{"formula": "Li6O(AsO4)Br", "sg": "F-43m", "xc": "diffusion Monte Carlo on cohesion (with LDA's fixed nodes, against r²SCAN)", "ΔE_coh (DMC − DFT) [eV/atom]": 0.06}
{"formula": "monoclinic Sb₂OSe₂", "sg": "C2/m", "xc": "diffusion Monte Carlo on cohesion (with LDA's fixed nodes, against r²SCAN+rVV10)", "ΔE_coh (DMC − DFT) [eV/atom]": -0.17}
{"formula": "BaBS3", "sg": "P1", "xc": "diffusion Monte Carlo on cohesion (with LDA's fixed nodes, against r²SCAN)", "ΔE_coh (DMC − DFT) [eV/atom]": -0.07}
{"formula": "monoclinic Ba₂CaP₂", "sg": "P2₁/c", "xc": "diffusion Monte Carlo on cohesion (with LDA's fixed nodes, against r²SCAN+rVV10)", "ΔE_coh (DMC − DFT) [eV/atom]": -0.32}
{"formula": "calcite-type scandium borate", "xc": "diffusion Monte Carlo on cohesion (with LDA's fixed nodes, against r²SCAN)", "ΔE_coh (DMC − DFT) [eV/atom]": -0.03}
{"formula": "orthorhombic Rb₂LiCl₃", "sg": "Cmcm", "xc": "diffusion Monte Carlo on cohesion (with LDA's fixed nodes, against r²SCAN+rVV10)", "ΔE_coh (DMC − DFT) [eV/atom]": 0.03}
{"formula": "cubic Ca₄Al₆O₁₂Te", "sg": "I4̄3m", "xc": "diffusion Monte Carlo on cohesion (with LDA's fixed nodes, against r²SCAN)", "ΔE_coh (DMC − DFT) [eV/atom]": -0.05}
{"formula": "Ba5B4TeO14", "sg": "P4/mnc", "xc": "diffusion Monte Carlo on cohesion (with LDA's fixed nodes, against r²SCAN)", "ΔE_coh (DMC − DFT) [eV/atom]": -0.16}
{"formula": "tetragonal NaZnAs", "sg": "P4/nmm", "xc": "diffusion Monte Carlo on cohesion (with LDA's fixed nodes, against r²SCAN+rVV10)", "ΔE_coh (DMC − DFT) [eV/atom]": -0.24}
{"formula": "rhombohedral Cs₂LiScCl₆", "sg": "R3̄m", "xc": "diffusion Monte Carlo on cohesion (with LDA's fixed nodes, against r²SCAN)", "ΔE_coh (DMC − DFT) [eV/atom]": 0.05}
{"formula": "monoclinic Ba₂P₇Br", "sg": "P2₁/m", "xc": "diffusion Monte Carlo on cohesion (with LDA's fixed nodes, against r²SCAN)", "ΔE_coh (DMC − DFT) [eV/atom]": -0.08}
{"formula": "AlSbO4", "sg": "Cmmm", "xc": "diffusion Monte Carlo on cohesion (with LDA's fixed nodes, against r²SCAN)", "ΔE_coh (DMC − DFT) [eV/atom]": 0.06}